Calculated properties

HSE06-D3(BJ)//r2SCAN+rVV10 predicts that the reaction Hf* + 4 F* + SiH4(g) → Hf vacancy + HfHF3(g) + SiH3F(g) at a top Hf atom (originally bonded to 5 F and 1 O) on amorphous HfO2 with 6.7 F/nm² (1.19 nm² supercell) (remark: r2SCAN+rVV10 missed its lab check on which materials etch; one patch of a glass that a learned potential made; the surface is metastable, as it has a lower form) has an overall reaction energy per atom removed of 4.94 eV.